Ir (space group Fm-3m, no. 225), defect pair of ruthenium and off-center oxygen, each replacing one iridium atom,, 108-site supercell, pair separation 2.96 Å, lattice-site separation 2.72 Å, 1 common host neighbor, O coordinated by 3 Ir; PBEsol on rescaled r2SCAN geometries (remark: the same calculation in r2SCAN missed its lab check on indium's pairs in Cu and Ag; may include binding to the vacancy beside O); E_bind (> 0 attractive, < 0 repulsive) -0.104 eV
Mo (space group Im-3m, no. 229), Si-Cl complex formed by replacing two Mo atoms with one Si and one Cl, 108-site supercell, pair separation 3.01 Å, lattice-site separation 3.15 Å, 4 common host neighbors; PBEsol on rescaled r2SCAN geometries (remark: the same calculation in r2SCAN missed its lab check on indium's pairs in Cu and Ag; may not be converged with the k-mesh); E_bind (> 0 attractive, < 0 repulsive) -0.010 eV
Cu (space group Fm-3m, no. 225), Ir_Cu + C_i defect complex, 108-atom host supercell; r2SCAN (remark: not checked against measurements); binding energy (most stable structure identified, positive for attraction and negative for repulsion) 0.494 eV
isolated B atom on free-standing 1L h-BN with a hexagonal six-atom pore whose 6 rim atoms are each bonded to one H; r2SCAN+rVV10 (remark: barely checked against measurements; a lower state that displaces an atom of the sheet isn't counted); adsorption energy at the most favorable site (isolated-atom reference, positive if exothermic) 1.17 eV; ΔE_trap at the deepest site (relative to a pristine-sheet adatom, negative if trapped) -0.53 eV
isolated P atom on free-standing 1L h-BN with a hexagonal six-atom pore whose 6 rim atoms are each bonded to one H; HSE06-D3(BJ) on r2SCAN+rVV10 geometries (remark: barely checked against measurements; a lower state that displaces an atom of the sheet isn't counted); adsorption energy at the most favorable site (isolated-atom reference, positive if exothermic) 0.44 eV; ΔE_trap at the deepest site (relative to a pristine-sheet adatom, negative if trapped) -0.27 eV
AlRu (space group Pm-3m, no. 221), Si_Al + O_i defect complex, CsCl-type structure, 108-site supercell, separation 3.36 Å, no shared host neighbours, O with 2 Al neighbours; PBEsol on rescaled r2SCAN geometries (remark: not checked against measurements); E_bind (> 0 attractive, < 0 repulsive) -0.069 eV
Ru (space group P63/mmc, no. 194), defect pair formed by two off-centre Cl-on-Ru substitutionals, 96-atom host supercell; r2SCAN (remark: this method missed its lab check on indium's pairs in Cu and Ag; may include binding to the vacancy beside Cl; the two sharing one site, which wasn't tried, may be lower); binding energy (most stable structure identified, positive for attraction and negative for repulsion) 1.209 eV
one Zn atom on free-standing monolayer 1T-PtS2 with one S vacancy in the upper face; rev-vdW-DF2 on r2SCAN+rVV10 geometries (remark: the same calculation in r2SCAN+rVV10 missed its lab check); adsorption energy at the most stable site, relative to the isolated atom (positive = bound) 0.89 eV; ΔETS for atom permeation, referenced to the gas-phase atom 0.87 eV
one fluorine atom on free-standing monolayer hexagonal BN with a B monovacancy whose 3 surrounding atoms are replaced by O; r2SCAN+rVV10 (remark: barely checked against measurements); adsorption energy at the most favorable site (isolated-atom reference, positive if exothermic) 1.73 eV; deepest-site binding energy relative to ½ F2 (negative if favourable) -0.89 eV; ΔE_trap at the deepest site (relative to a pristine-sheet adatom, negative if trapped) -0.11 eV
1T-PtSe2 monolayer, free-standing, with adjacent upper-face and lower-face Se vacancies at minimum separation and one Re atom; RPBE on r2SCAN+rVV10 geometries (remark: the same calculation in r2SCAN+rVV10 missed its lab check; a lower state that displaces an atom of the sheet isn't counted); adsorption energy at the most stable site, relative to the isolated atom (positive = bound) 4.15 eV